{"formula": "indium gallium zinc oxide", "sg": "No. 10", "case": "Li–F defect pair (Li_Zn–F_O), Ga and Zn ordered in rows, charge +1, spin 1/2, on the O site with 3 In and 1 Zn at a mean 2.12 Å, about Cs symmetry, nucleus: Ga with 5 O at 1.85 to 2.09 Å, 1.97 Å from the atom with the most spin, mean of 2 alike", "xc": "r2SCAN on HSE06 geometries", "quadrupole coupling eQVzz/h of ⁶⁹Ga [MHz]": 17.5, "net spin on the atom (in its Voronoi cell) [electrons]": -0.009}
{"formula": "wurtzite gallium mononitride", "sg": "No. 186", "case": "vacancy–Fe defect pair (V_N–Fe_Ga), charge +2, spin 2, about Cs symmetry, nucleus: Ga with 4 N at 1.94 to 1.96 Å, 3.09 Å from the atom with the most spin, mean of 2 alike", "xc": "PBEsol on HSE06 geometries", "quadrupole coupling eQVzz/h of ⁶⁹Ga [MHz]": 5.59, "net spin on the atom (in its Voronoi cell) [electrons]": 0.012}